Compound  Space group  System  Functional  Remark  Result
Ca$_{2}$GeO$_{4}$  Ama2  -  HLE16  -  electron band mass 0.67 m_0
VHg  R-3m  -  MACE-MPA-0 (machine-learned potential)  not the ground state  elastic Debye temperature θ$_{D}$ 205.9 K
Ba$_{2}$Ag$_{4}$Sn$_{3}$As  P-4m2  -  vdW-DF-cx  -  density of states within about 0.2 eV of the Fermi energy 0.451 states/eV per atom
HfTiNbSn  P4mm  -1.6% (001) biaxial strain  PBEsol+SOC  -  volume per atom 18.6 Å^3/atom
Cu$_{2}$HgPbSe$_{2}$Te$_{2}$  C2  uniaxially strained by -3% along [001], zero transverse strain  DFT (r2SCAN)  -  density of states within about 0.2 eV of the Fermi energy 0.222 states/eV per atom; elastic strain energy 5.504 meV per atom; axial stress under uniaxial loading (tensile positive) -2.011 GPa
epsilon-Fe$_{3}$Ge  -  -3.6% (0001) biaxial strain  PBEsol+DMFT  -  largest paramagnetic-state d-shell local moment at long times 1.159 μ_B; largest instantaneous d-shell moment m$_{inst}$ 2.027 μ_B; quasiparticle mass renormalization 2.941
MgLaAu2Zn2  C2/m  -  DFT (r2SCAN)  -  volume per atom 20.5 Å^3/atom
InAl$_{2}$GaP$_{3}$Sb  Imm2  -  hybrid DFT (HSE06)  -  computed energy band gap 1.23 eV